DFT results

## TaCoGe (P63mc)
PBEsol results
mean atomic volume: 14.1 Å³ per atom

## HfNb2TiC4 (P2/m)
r2SCAN results
mean atomic volume: 11.3 Å³ per atom